DFT results

Calculations on an O atom (neighbours Ga at 1.81 Å (which has 4 O), In at 2.13 Å (6 O), In at 2.20 Å (5 O), In at 2.63 Å (5 O); 2.5 Å from the defect) at an O vacancy (charge 0; the missing O was bonded to 2 In and 1 Ga; nearest metals Ga at 1.5 Å, In at 1.8 Å, In at 2.4 Å, Zn at 3.2 Å and Zn at 3.2 Å) in amorphous InGaZnO4 (cooled at 3 K/ps) with r²SCAN with half a core hole (remark: such values missed their lab check; a learned potential made the glass) yield an O K-edge XANES onset shift (same atom, with defect minus without) of -0.27 eV and an O K-edge XAS centroid shift vs. the same atom in the defect-free structure of -0.19 eV. With r²SCAN with a full core hole, we obtain for an O atom (neighbours Zn at 1.90 Å (which has 3 O), Zn at 1.92 Å (3 O), Zn at 1.97 Å (4 O), Zn at 2.08 Å (4 O); 2.61 Å from the defect) at an O vacancy (charge +2; the missing O was bonded to 1 Ga and 3 Zn; nearest metals Zn at 2.3 Å, Zn at 2.4 Å, Ga at 2.7 Å, Zn at 2.7 Å and Zn at 3.2 Å) in amorphous gallium-zinc oxide (1:5 Ga:Zn) (remark: such values missed their lab check; a learned potential made the glass) an O K-edge XANES onset shift (same atom, with defect minus without) of 0.19 eV and an O K-edge XAS centroid shift vs. the same atom in the defect-free structure of -0.19 eV. Calculations on an O atom (neighbours In at 2.08 Å (which has 5 O), In at 2.09 Å (5 O), Zn at 2.18 Å (5 O), In at 2.38 Å (5 O); 1.88 Å from the defect) at an O vacancy (charge +2; the missing O was bonded to 2 In and 1 Zn; nearest metals Zn at 2.3 Å, In at 2.3 Å, In at 2.5 Å, Zn at 3.0 Å and Zn at 3.1 Å) in amorphous indium-zinc oxide (5:1 In:Zn) with r²SCAN with half a core hole (remark: such values missed their lab check; a learned potential made the glass) yield an O K-edge XANES onset shift (same atom, with defect minus without) of 0.43 eV and an O K-edge XAS centroid shift vs. the same atom in the defect-free structure of -0.22 eV. With LAK with a full core hole on r²SCAN geometries, we obtain for an O atom (of a hydroxyl; neighbours Ga at 2.05 Å (which has 5 O), In at 2.20 Å (6 O), In at 2.47 Å (5 O); H at 1.000 Å; 1.0 Å from the defect) at interstitial H (charge +1; as a hydroxyl; nearest metals Ga at 2.4 Å, In at 2.6 Å, In at 2.7 Å, In at 2.9 Å and In at 3.1 Å) in amorphous indium-gallium oxide (3:1 In:Ga) (remark: such values missed their lab check; a learned potential made the glass) an O K-edge XANES onset shift (same atom, with defect minus without) of 1.70 eV and an O K-edge XAS centroid shift vs. the same atom in the defect-free structure of 0.75 eV. With LAK with a full core hole on r²SCAN geometries, we obtain for an O atom (neighbours In at 2.09 Å (which has 6 O), In at 2.19 Å (6 O), In at 2.20 Å (6 O), In at 2.30 Å (5 O); 2.88 Å from the defect) at an O vacancy (charge +2; the missing O was bonded to 4 In; nearest metals In at 1.8 Å, In at 2.3 Å, In at 2.5 Å, In at 2.8 Å and Ga at 3.5 Å) in amorphous indium-gallium oxide (2:1 In:Ga) (remark: such values missed their lab check; a learned potential made the glass; includes a lasting rearrangement of the glass) an O K-edge XANES onset shift (same atom, with defect minus without) of 0.03 eV and an O K-edge XAS centroid shift vs. the same atom in the defect-free structure of -0.13 eV. Calculations on an O atom (neighbours Ga at 1.87 Å (which has 4 O), Zn at 1.90 Å (4 O), Zn at 2.03 Å (4 O); 3.64 Å from the defect) at an O vacancy (charge 0; the missing O was bonded to 1 Ga and 2 Zn; nearest metals Zn at 1.3 Å, Ga at 1.6 Å, Zn at 2.2 Å, Zn at 3.4 Å and Ga at 3.4 Å) in amorphous gallium-zinc oxide (1:2 Ga:Zn) with r²SCAN with half a core hole (remark: such values missed their lab check; a learned potential made the glass) yield an O K-edge XANES onset shift (same atom, with defect minus without) of -0.38 eV and an O K-edge XAS centroid shift vs. the same atom in the defect-free structure of 0.16 eV. Calculations on an O atom (neighbours Zn at 1.93 Å (which has 5 O), Ga at 1.94 Å (3 O), Zn at 2.10 Å (4 O), Zn at 2.10 Å (4 O); 3.27 Å from the defect) at an O vacancy (charge 0; the missing O was bonded to 2 Ga and 2 Zn; nearest metals Zn at 1.5 Å, Ga at 1.5 Å, Zn at 2.3 Å, Ga at 2.3 Å and Ga at 3.5 Å) in amorphous In-Ga-Zn-O (In:Ga:Zn = 1:3:2) with r²SCAN with a full core hole (remark: such values missed their lab check; a learned potential made the glass) yield an O K-edge XANES onset shift (same atom, with defect minus without) of -0.35 eV and an O K-edge XAS centroid shift vs. the same atom in the defect-free structure of 0.10 eV. Calculations on an O atom (neighbours Ga at 1.80 Å (which has 4 O), Zn at 1.91 Å (4 O), Zn at 1.91 Å (4 O); 3.32 Å from the defect) at an O vacancy (charge +2; the missing O was bonded to 1 Ga and 2 Zn; nearest metals Zn at 2.5 Å, Zn at 2.5 Å, Ga at 2.8 Å, Ga at 3.1 Å and Ga at 3.4 Å) in amorphous gallium-zinc oxide (1:1 Ga:Zn) with LAK with a full core hole on r²SCAN geometries (remark: such values missed their lab check; a learned potential made the glass; includes a lasting rearrangement of the glass) yield an O K-edge XANES onset shift (same atom, with defect minus without) of -0.63 eV and an O K-edge XAS centroid shift vs. the same atom in the defect-free structure of -0.02 eV. With LAK with a full core hole on r²SCAN geometries, we obtain for an O atom (of a hydroxyl; neighbours Zn at 1.99 Å (which has 4 O), Zn at 2.04 Å (4 O), Zn at 2.07 Å (5 O); H at 0.999 Å; 1.0 Å from the defect) at interstitial H (charge +1; as a hydroxyl; nearest metals Zn at 2.3 Å, Zn at 2.4 Å, Zn at 2.6 Å, Zn at 2.7 Å and Zn at 2.8 Å) in amorphous In-Zn oxide (In:Zn = 1:5) (remark: such values missed their lab check; a learned potential made the glass; includes a lasting rearrangement of the glass) an O K-edge XANES onset shift (same atom, with defect minus without) of 1.59 eV and an O K-edge XAS centroid shift vs. the same atom in the defect-free structure of 1.19 eV. With LAK with a full core hole on r²SCAN geometries, we obtain for an O atom (neighbours Ga at 1.86 Å (which has 4 O), Ga at 1.90 Å (4 O), Ga at 1.92 Å (4 O); 3.82 Å from the defect) at an O vacancy (charge +2; the missing O was bonded to 1 In and 2 Ga; nearest metals In at 1.9 Å, Ga at 2.0 Å, Ga at 2.6 Å, Ga at 2.7 Å and In at 3.3 Å) in amorphous indium-gallium oxide (1:5 In:Ga) (remark: such values missed their lab check; a learned potential made the glass; includes a lasting rearrangement of the glass) an O K-edge XANES onset shift (same atom, with defect minus without) of 0.64 eV and an O K-edge XAS centroid shift vs. the same atom in the defect-free structure of -0.15 eV. Calculations on an O atom (of a hydroxyl; neighbours Ga at 1.90 Å (which has 4 O), Ga at 2.05 Å (5 O); H at 0.984 Å; 0.98 Å from the defect) at interstitial H (charge +1; as a hydroxyl; nearest metals Ga at 2.4 Å, Ga at 2.4 Å, Ga at 2.8 Å, Zn at 3.0 Å and Ga at 3.1 Å) in amorphous In-Ga-Zn-O (In:Ga:Zn = 1:4:1) with r²SCAN with a full core hole (remark: such values missed their lab check; a learned potential made the glass) yield an O K-edge XANES onset shift (same atom, with defect minus without) of 1.74 eV and an O K-edge XAS centroid shift vs. the same atom in the defect-free structure of 0.53 eV. With LAK with a full core hole on r²SCAN geometries, we obtain for an O atom (neighbours Ga at 1.79 Å (which has 4 O), Ga at 1.82 Å (4 O), Zn at 2.10 Å (5 O); 3.01 Å from the defect) at an O vacancy (charge +2; the missing O was bonded to 3 Ga; nearest metals Ga at 2.0 Å, Ga at 2.5 Å, Ga at 3.1 Å, Ga at 3.5 Å and Ga at 3.5 Å) in amorphous gallium-zinc oxide (2:1 Ga:Zn) (remark: such values missed their lab check; a learned potential made the glass) an O K-edge XANES onset shift (same atom, with defect minus without) of -0.20 eV and an O K-edge XAS centroid shift vs. the same atom in the defect-free structure of 0.02 eV.